DFT (LDA) run on Zr6TiC7 (space group No. 166), neutral N in an interstitial position, 42-atom supercell, elemental reference states (remark: doubtful: it includes the strain energy of another functional's geometry) finished: formation energy = 0.66 eV
DFT-r2SCAN run on MnFe2Pd4Ni5 (space group P4mm), neutral Ni-on-Fe antisite (next to 4 Ni and 8 Pd), 48-atom cell, from the pure elements finished: formation energy = 0.70 eV